Computed values

Compound  Space group  System  Theory  Remark  Result
HgCuSI  Pna21, orthorhombic  -  HISS  -  calculated band gap 2.24 eV
NiPt2Cs2Se4  Fmmm, orthorhombic  -  PBEsol  -  mean electron effective mass 1.29 electron masses
TiGe2  P6222  (11-20) surface, 10.6 Å film  HSE06  doubtful: it includes the strain energy of another functional's geometry  surface energy 1.54 J/m²
SnIn2CaO6  R3, rhombohedral  point defect V_In^0 (site 1 of 2), 30-atom supercell, referenced to the pure elements  PBEsol  doubtful: the cell, or its vacuum, may be too small for this result  formation energy 8.49 eV
Ni10HgAu  C2/m  -  r2SCAN  doubtful  transverse speed of sound in a polycrystal 2.615 km/s; elastic Debye temperature 381.3 K
Al2In2AsSb3  Cm, monoclinic  point defect As_Al^0 (site 2 of 4), 48-atom supercell, referenced to the pure elements  r2SCAN  -  formation energy 1.71 eV
WTa2  -  thin (110)-oriented layer, ≈9-Å-thick layer, film plane {611} in the underlying cubic frame, outermost W exchanged for Nb  r2SCAN  -  density of states within about 0.2 eV of the Fermi level 0.930 states/eV per atom
AuBa2O4  I4/mmm, tetragonal  -  LDA  -  density of states within about 0.2 eV of the Fermi level 0.120 states/eV per atom
Zr2Cu2Ga3  P21/m  neutral Ga interstitial, 28-atom cell, from the pure elements  PET-MAD-S 1.6 (machine-learned potential)  -  formation energy 1.44 eV
MoPtNi2  I4/mmm  (100) surface, 7.5 Å film  LDA  -  work function 4.89 eV
Ir6RuCr  P4/mmm, tetragonal  point defect Co_Ru, site fraction 1/4  PBEsol  doubtful  substitution energy -0.01 eV
Sc3SiN  -  thin (100)-oriented layer, with a thickness of about 9 Å, orientation given in the ordered crystal's own axes  WC  -  work function 2.38 eV
HgB2SnO6  R-3, rhombohedral  point defect V_B^0, 40-atom host supercell  evGW0@r2SCAN  doubtful  calculated widest gap near the Fermi level 2.280 eV
Al4GaAsSb4  Imm2, orthorhombic  (010) surface, thickness t = 10.7 Å  HSE06  -  calculated smallest direct gap 1.446 eV
GaPtBa2  R3m, rhombohedral  point defect V_Pt^0, 28-atom supercell, referenced to the pure elements  PBEsol  -  formation energy 2.25 eV
Ir2MnTe6  C2/m  -  PBEsol  -  longitudinal speed of sound in a polycrystal 3.792 km/s; transverse speed of sound in a polycrystal 2.256 km/s; elastic Debye temperature 260.8 K